Computed values

Task: estimate the PBEsol result for Ru2BiO6 (space group P-31m, no. 162) (+1% biaxial strain in the (0001) plane).
Answer: elastic strain energy 1.539 meV/atom and mean in-plane stress (negative in compression) 2.086 GPa